Relaxed structures from a DFT study of N on Si's site at the Si core of the 90° Shockley partial in SiC (F-43m)

They can include metastable forms and reference structures, such as a clean host or a free molecule. Learned potentials proposed many of the starting structures, and made any amorphous part.

The defect in the dipole's cell (C288NSi287, charge +2, net moment 1 μB), relaxed in r2SCAN:
576
Lattice="15.0888 -15.1411 0.0158 16.9147 15.1411 -0.0209 0 0 12.3218" pbc="T T T"
C 12.054 -10.415 0.012
Si 13.835 -9.78 0.01
C 8.442 -7.882 0.021
C 13.822 -7.883 0.009
Si 15.606 -7.255 0.005
Si 10.238 -7.243 0.009
C 15.643 -5.364 0.006
Si 22.702 -4.787 0.017
Si 6.611 -4.693 0.018
Si 12.086 -4.722 0.006
C 22.755 -2.903 0.02
C 27.851 -2.921 0.004
C 6.555 -2.79 0.014
C 12.18 -2.821 0.004
Si 2.894 -2.197 0.012
Si 14.024 -2.207 0.001
Si 8.363 -2.137 0.027
C 2.668 -0.307 0.007
C 14.256 -0.316 -0.002
Si 6.161 0.375 0.015
Si 10.937 0.467 0.028
C 27.271 2.156 0.004
Si 29.046 2.828 -0.007
C 12.832 4.738 -0.005
C 18.145 4.733 -0.003
C 23.547 4.681 0.029
Si 25.35 5.327 0.006
Si 14.614 5.368 -0.005
Si 19.947 5.355 0.003
C 14.626 7.244 0.001
C 19.967 7.255 0.002
Si 11.1 7.842 0.013
Si 16.397 7.884 -0.003
Si 21.758 7.888 0.009
C 11.082 9.704 0.042
C 16.366 9.772 -0.006
C 21.741 9.796 0.001
Si 12.829 10.35 0.002
Si 18.133 10.409 -0.007
C 18.047 12.301 -0.015
Si 23.543 2.754 0.064
Si 24.526 -2.325 0.167
C 7.966 -0.329 0.176
C 25.06 -0.502 0.605
C 26.596 -0.496 1.314
C 13.059 -12.936 1.544
Si 14.818 -12.296 1.547
C 14.739 -10.407 1.548
C 20.031 -10.369 1.521
Si 16.504 -9.77 1.544
C 16.49 -7.884 1.544
C 21.78 -7.897 1.521
Si 23.547 -7.299 1.54
Si 18.259 -7.248 1.539
C 18.291 -5.368 1.54
Si 20.067 -4.752 1.539
Si 9.37 -4.686 1.537
Si 14.77 -4.733 1.546
C 20.148 -2.869 1.535
C 9.425 -2.768 1.507
C 14.87 -2.838 1.546
Si 21.925 -2.273 1.549
Si 11.303 -2.189 1.534
Si 16.692 -2.208 1.536
C 22.169 -0.383 1.485
C 11.613 -0.294 1.548
C 16.918 -0.32 1.52
Si 13.455 0.341 1.535
Si 18.754 0.311 1.494
Si 30.186 0.311 1.506
C 3.264 2.229 1.528
C 13.609 2.218 1.528
C 18.949 2.198 1.523
C 8.417 2.321 1.513
Si 20.79 2.803 1.53
Si 4.977 2.909 1.514
Si 10.179 2.925 1.544
Si 15.41 2.851 1.531
C 15.48 4.733 1.535
C 20.841 4.708 1.541
C 26.243 4.665 1.541
C 10.206 4.768 1.53
Si 6.696 5.386 1.487
Si 11.977 5.373 1.542
Si 17.268 5.368 1.536
C 17.287 7.258 1.538
Si 13.745 7.869 1.544
Si 19.071 7.89 1.54
C 13.716 9.745 1.545
C 19.047 9.788 1.536
Si 15.466 10.394 1.534
Si 20.827 10.43 1.539
C 15.381 12.28 1.522
Si 17.12 12.929 1.522
C 16.912 14.822 1.508
Si 11.13 -9.806 1.554
C 11.128 -7.886 1.552
Si 12.927 -7.257 1.551
Si 7.543 -7.239 1.564
C 23.544 -5.453 1.552
C 12.962 -5.351 1.552
C 7.552 -5.302 1.557
Si 25.294 -4.841 1.62
C 3.842 -2.81 1.56
Si 26.97 -2.332 1.552
Si 5.627 -2.143 1.569
C 5.349 -0.251 1.582
Si 3.492 0.348 1.55
Si 8.492 0.51 1.601
Si 26.27 2.724 1.551
Si 22.651 5.325 1.568
C 11.983 7.232 1.551
C 22.666 7.25 1.551
C 25.267 -2.999 1.711
C 24.383 2.106 1.655
Si 23.92 0.231 1.866
C 29.293 -0.336 3.009
Si 21.337 0.268 3.015
Si 27.409 0.264 2.961
Si 7.548 2.996 3.042
C 7.571 4.826 3.042
C 15.719 -12.927 3.086
Si 17.461 -12.282 3.087
C 12.051 -10.421 3.091
C 17.396 -10.401 3.082
Si 13.833 -9.783 3.088
Si 19.145 -9.754 3.073
C 8.441 -7.887 3.102
C 13.822 -7.886 3.089
C 19.132 -7.886 3.076
Si 15.606 -7.256 3.085
Si 20.895 -7.273 3.067
Si 10.236 -7.242 3.096
C 15.643 -5.365 3.085
C 20.905 -5.418 3.075
C 10.258 -5.315 3.094
Si 22.672 -4.846 3.084
Si 12.078 -4.713 3.094
Si 17.43 -4.735 3.08
Si 6.655 -4.649 3.102
C 22.678 -3.021 3.084
C 27.856 -2.903 3.099
C 12.156 -2.803 3.098
C 17.529 -2.847 3.077
C 6.66 -2.666 3.103
Si 2.877 -2.198 3.089
Si 14.013 -2.201 3.088
Si 19.323 -2.224 3.073
Si 8.604 -2.142 3.075
C 2.643 -0.305 3.079
C 9.159 -0.306 3.079
C 14.242 -0.311 3.089
C 19.536 -0.336 3.052
Si 0.834 0.324 3.066
Si 16.083 0.325 3.07
Si 10.882 0.361 3.134
C 11.01 2.236 3.068
C 16.265 2.21 3.068
C 21.652 2.155 3.093
C 27.247 2.162 3.064
C 5.814 2.363 3.07
Si 18.078 2.841 3.067
Si 29.035 2.818 3.06
Si 12.786 2.862 3.079
C 12.84 4.734 3.079
C 18.15 4.734 3.073
C 23.543 4.679 3.129
Si 25.35 5.323 3.089
Si 9.338 5.406 3.067
Si 14.616 5.366 3.078
Si 19.953 5.356 3.08
C 14.627 7.244 3.081
C 9.34 7.252 3.074
C 19.975 7.263 3.079
Si 11.109 7.849 3.097
Si 16.397 7.884 3.078
Si 21.771 7.901 3.087
C 11.095 9.698 3.124
C 16.365 9.77 3.075
C 21.767 9.829 3.08
Si 12.831 10.359 3.091
Si 18.129 10.407 3.073
C 18.037 12.297 3.064
Si 14.474 12.916 3.054
Si 6.007 0.518 3.179
Si 23.531 2.754 3.184
Si 24.359 -2.348 3.263
C 23.844 -0.514 3.729
Si 8.119 0.533 4.32
C 22.302 -0.503 4.4
C 26.741 -0.381 4.546
C 8.426 2.343 4.548
C 13.043 -12.938 4.622
Si 14.81 -12.3 4.626
C 14.736 -10.409 4.628
C 20.025 -10.354 4.625
Si 11.149 -9.783 4.635
Si 16.501 -9.772 4.624
C 11.139 -7.872 4.636
C 16.489 -7.886 4.624
C 21.775 -7.864 4.614
Si 12.934 -7.25 4.63
Si 18.257 -7.252 4.618
Si 23.547 -7.274 4.629
Si 7.542 -7.239 4.642
C 18.287 -5.375 4.62
C 23.547 -5.425 4.638
C 7.551 -5.303 4.643
C 12.968 -5.349 4.63
Si 20.062 -4.766 4.616
Si 9.365 -4.678 4.647
Si 14.773 -4.731 4.625
C 20.135 -2.893 4.615
C 3.821 -2.827 4.626
C 14.875 -2.838 4.623
Si 21.908 -2.329 4.607
Si 26.966 -2.271 4.629
Si 16.692 -2.206 4.617
Si 5.586 -2.149 4.632
C 16.91 -0.318 4.612
Si 3.43 0.343 4.636
Si 18.729 0.316 4.596
Si 30.164 0.31 4.57
C 3.252 2.233 4.618
C 13.632 2.22 4.616
C 18.937 2.204 4.611
Si 20.77 2.818 4.617
Si 26.341 2.805 4.637
Si 4.962 2.925 4.617
Si 10.188 2.919 4.597
Si 15.421 2.85 4.613
C 15.488 4.735 4.616
C 20.834 4.719 4.625
C 26.279 4.71 4.624
C 10.211 4.774 4.602
Si 22.645 5.337 4.649
Si 6.684 5.429 4.587
Si 11.983 5.378 4.621
Si 17.274 5.367 4.616
C 11.988 7.238 4.633
C 17.289 7.256 4.617
C 22.663 7.257 4.633
Si 13.75 7.871 4.623
Si 19.071 7.887 4.619
C 13.721 9.743 4.625
C 19.043 9.782 4.614
Si 15.468 10.398 4.614
Si 20.82 10.421 4.617
C 15.38 12.287 4.601
Si 17.12 12.932 4.602
C 16.909 14.825 4.585
Si 25.305 -4.823 4.679
C 25.283 -2.973 4.736
C 9.409 -2.748 4.662
Si 11.299 -2.165 4.665
C 5.193 -0.274 4.666
C 11.601 -0.275 4.707
Si 13.442 0.341 4.653
C 24.558 2.14 4.74
Si 24.992 0.258 4.951
C 7.807 -0.275 5.969
Si 21.51 0.259 6.044
Si 19.335 -2.221 6.148
Si 8.322 -2.134 6.121
C 19.622 -0.338 6.096
C 29.373 -0.339 6.127
Si 27.574 0.263 6.081
C 21.684 2.157 6.135
C 5.869 2.271 6.136
C 11.064 2.343 6.143
Si 7.568 2.977 6.079
C 7.57 4.817 6.114
Si 9.339 5.406 6.136
C 9.34 7.251 6.15
C 18.045 12.303 6.146
Si 14.48 12.909 6.143
C 15.714 -12.926 6.17
Si 17.455 -12.28 6.169
C 12.055 -10.415 6.175
C 17.394 -10.395 6.166
Si 13.836 -9.779 6.172
Si 19.14 -9.734 6.158
C 8.442 -7.881 6.183
C 13.824 -7.883 6.17
C 19.136 -7.865 6.16
Si 15.607 -7.254 6.166
Si 10.238 -7.24 6.179
Si 20.903 -7.242 6.156
C 15.644 -5.362 6.166
C 20.928 -5.375 6.163
C 10.267 -5.314 6.18
Si 22.703 -4.782 6.178
Si 6.603 -4.696 6.179
Si 12.089 -4.718 6.174
Si 17.432 -4.733 6.161
C 22.755 -2.899 6.181
C 27.853 -2.915 6.166
C 6.535 -2.797 6.177
C 12.187 -2.822 6.177
C 17.534 -2.844 6.157
Si 2.888 -2.195 6.175
Si 14.029 -2.202 6.169
C 2.656 -0.303 6.197
C 14.276 -0.315 6.174
Si 0.828 0.325 6.166
Si 16.084 0.324 6.154
Si 6.044 0.383 6.174
C 16.269 2.211 6.155
C 27.271 2.157 6.166
Si 18.076 2.844 6.152
Si 23.543 2.754 6.225
Si 29.047 2.828 6.156
Si 12.826 2.903 6.154
C 18.149 4.734 6.159
C 23.547 4.682 6.19
C 12.862 4.764 6.159
Si 25.351 5.328 6.168
Si 14.63 5.381 6.158
Si 19.948 5.355 6.164
C 14.637 7.256 6.162
C 19.967 7.255 6.163
Si 11.107 7.86 6.174
Si 16.404 7.89 6.158
Si 21.757 7.886 6.17
C 11.086 9.718 6.204
C 16.37 9.777 6.155
C 21.737 9.793 6.161
Si 12.833 10.359 6.163
Si 18.134 10.411 6.154
Si 24.527 -2.323 6.328
Si 10.925 0.503 6.284
C 25.061 -0.5 6.765
Si 8.782 0.565 7.272
C 26.596 -0.494 7.475
C 22.168 -0.382 7.646
C 8.445 2.364 7.577
C 13.059 -12.936 7.709
Si 14.818 -12.295 7.712
C 14.74 -10.406 7.711
C 20.029 -10.362 7.687
Si 11.13 -9.806 7.717
Si 16.504 -9.769 7.707
C 11.129 -7.884 7.717
C 16.491 -7.883 7.706
C 21.775 -7.873 7.694
Si 12.93 -7.257 7.713
Si 23.547 -7.286 7.705
Si 7.546 -7.233 7.724
Si 18.26 -7.247 7.702
C 12.966 -5.354 7.715
C 18.292 -5.367 7.702
C 23.545 -5.443 7.716
C 7.553 -5.29 7.716
Si 20.067 -4.75 7.704
Si 14.773 -4.734 7.708
Si 9.36 -4.64 7.7
C 20.148 -2.868 7.697
C 3.842 -2.803 7.719
C 14.876 -2.839 7.71
C 9.392 -2.658 7.669
Si 21.925 -2.272 7.711
Si 26.971 -2.329 7.714
Si 11.324 -2.154 7.702
Si 16.696 -2.206 7.698
Si 5.623 -2.143 7.737
C 16.928 -0.319 7.684
Si 13.475 0.331 7.724
Si 18.758 0.312 7.656
Si 30.186 0.312 7.673
Si 3.508 0.357 7.737
C 3.265 2.234 7.693
C 13.637 2.217 7.695
C 18.953 2.199 7.686
Si 26.27 2.725 7.713
Si 20.792 2.805 7.692
Si 4.975 2.915 7.666
Si 15.422 2.852 7.696
Si 10.198 2.973 7.659
C 15.489 4.736 7.699
C 20.843 4.71 7.703
C 26.243 4.666 7.702
C 10.218 4.808 7.684
Si 22.653 5.327 7.729
Si 6.686 5.422 7.654
Si 11.99 5.391 7.695
Si 17.273 5.37 7.698
C 11.99 7.247 7.71
C 17.291 7.261 7.7
C 22.668 7.255 7.712
Si 13.751 7.878 7.703
Si 19.073 7.893 7.701
C 13.72 9.752 7.706
C 19.048 9.792 7.697
Si 15.47 10.398 7.696
Si 20.828 10.432 7.699
C 15.383 12.283 7.684
Si 17.122 12.932 7.686
C 16.912 14.823 7.682
Si 25.295 -4.836 7.782
C 11.694 -0.297 7.766
C 5.416 -0.239 7.801
C 24.383 2.107 7.816
C 25.267 -2.995 7.874
Si 23.92 0.232 8.027
C 8.895 -0.076 9.139
Si 27.407 0.264 9.123
Si 7.563 2.985 9.103
C 17.397 -10.4 9.247
Si 13.833 -9.784 9.25
Si 19.145 -9.753 9.238
C 19.132 -7.886 9.241
Si 15.607 -7.257 9.246
Si 20.894 -7.271 9.239
C 15.645 -5.366 9.246
C 20.905 -5.416 9.244
C 10.254 -5.289 9.248
Si 22.671 -4.845 9.25
Si 17.431 -4.735 9.242
C 22.677 -3.02 9.247
C 17.532 -2.847 9.24
Si 19.325 -2.223 9.236
Si 8.526 -2.048 9.24
C 19.54 -0.335 9.215
C 29.289 -0.337 9.171
Si 0.846 0.326 9.237
Si 16.1 0.324 9.24
Si 21.339 0.268 9.177
Si 10.797 0.393 9.244
C 11.011 2.249 9.189
C 16.271 2.21 9.236
C 27.246 2.162 9.225
C 5.837 2.358 9.217
Si 18.081 2.842 9.231
Si 29.035 2.818 9.222
Si 12.787 2.864 9.221
C 12.838 4.734 9.234
C 18.152 4.735 9.237
C 7.576 4.814 9.19
Si 25.351 5.325 9.25
Si 9.337 5.404 9.218
Si 14.615 5.367 9.236
Si 19.954 5.358 9.242
C 9.339 7.249 9.237
C 14.627 7.244 9.241
C 19.976 7.265 9.241
Si 16.398 7.885 9.239
Si 21.771 7.903 9.248
C 16.367 9.772 9.236
C 21.767 9.831 9.24
Si 18.132 10.409 9.235
C 18.044 12.301 9.227
Si 14.473 12.916 9.216
C 15.726 -12.926 9.251
Si 17.468 -12.281 9.252
C 12.051 -10.422 9.252
C 8.442 -7.882 9.262
C 13.823 -7.887 9.25
Si 10.233 -7.23 9.253
Si 12.082 -4.71 9.253
Si 6.654 -4.649 9.261
C 27.855 -2.905 9.261
C 12.161 -2.81 9.259
C 6.645 -2.679 9.261
Si 2.887 -2.196 9.254
Si 14.022 -2.202 9.251
C 2.671 -0.302 9.258
C 14.28 -0.314 9.263
C 21.654 2.156 9.255
Si 23.532 2.756 9.346
C 23.544 4.682 9.29
Si 11.107 7.848 9.256
C 11.094 9.697 9.286
Si 12.831 10.358 9.252
Si 24.359 -2.348 9.426
Si 6.134 0.56 9.372
C 23.844 -0.515 9.891
N 7.996 0.751 9.927
C 22.302 -0.503 10.563
C 8.376 2.115 10.556
C 26.738 -0.383 10.707
Si 30.162 0.308 10.73
Si 10.142 2.838 10.701
Si 6.697 5.396 10.746
C 16.906 14.823 10.742
C 13.044 -12.939 10.783
Si 14.812 -12.3 10.788
C 14.736 -10.41 10.79
C 20.033 -10.363 10.785
Si 11.148 -9.783 10.793
Si 16.501 -9.772 10.787
C 11.138 -7.871 10.79
C 16.488 -7.887 10.786
C 21.78 -7.888 10.779
Si 12.934 -7.252 10.789
Si 18.256 -7.252 10.781
Si 23.547 -7.287 10.794
Si 7.544 -7.236 10.803
C 12.969 -5.352 10.788
C 18.286 -5.375 10.783
C 23.546 -5.434 10.802
C 7.552 -5.298 10.801
Si 20.061 -4.765 10.781
Si 25.303 -4.829 10.841
Si 9.356 -4.654 10.796
Si 14.774 -4.734 10.786
C 20.134 -2.893 10.779
C 3.838 -2.816 10.79
C 14.878 -2.842 10.786
C 9.389 -2.691 10.806
Si 21.908 -2.329 10.769
Si 26.964 -2.275 10.791
Si 5.616 -2.153 10.793
Si 11.285 -2.176 10.805
Si 16.695 -2.207 10.78
C 5.337 -0.265 10.812
C 11.546 -0.283 10.807
C 16.922 -0.32 10.779
Si 3.497 0.346 10.797
Si 13.442 0.343 10.786
Si 18.735 0.315 10.761
C 3.276 2.231 10.777
C 13.607 2.218 10.774
C 18.939 2.204 10.775
Si 15.412 2.849 10.773
Si 20.772 2.819 10.78
Si 26.34 2.805 10.798
Si 4.985 2.92 10.778
C 10.176 4.712 10.752
C 15.481 4.732 10.777
C 20.835 4.72 10.787
C 26.279 4.711 10.784
Si 11.961 5.347 10.772
Si 22.646 5.339 10.811
Si 17.27 5.366 10.777
C 11.973 7.214 10.792
C 17.288 7.256 10.779
C 22.664 7.26 10.793
Si 13.741 7.858 10.782
Si 19.072 7.888 10.781
C 13.716 9.733 10.785
C 19.047 9.786 10.775
Si 15.465 10.393 10.775
Si 20.827 10.426 10.78
C 15.379 12.284 10.762
Si 17.121 12.93 10.763
C 25.281 -2.978 10.898
C 24.557 2.14 10.901
Si 24.991 0.257 11.113
Si 21.511 0.259 12.206
Si 27.572 0.261 12.24
Si 7.582 2.846 12.224
C 15.72 -12.927 12.326
Si 17.464 -12.283 12.328
C 17.397 -10.398 12.325
Si 19.144 -9.739 12.318
C 19.137 -7.869 12.32
Si 20.905 -7.254 12.315
C 20.928 -5.383 12.323
C 10.267 -5.321 12.323
Si 17.431 -4.734 12.323
C 17.534 -2.845 12.32
Si 19.335 -2.221 12.311
C 19.625 -0.339 12.26
C 29.37 -0.342 12.285
Si 0.835 0.323 12.312
Si 16.08 0.322 12.31
C 5.872 2.245 12.305
C 16.258 2.209 12.314
C 21.685 2.157 12.296
C 10.975 2.282 12.297
Si 18.072 2.843 12.312
Si 12.786 2.88 12.31
C 7.591 4.723 12.257
Si 9.336 5.363 12.296
C 9.337 7.218 12.31
Si 14.477 12.905 12.303
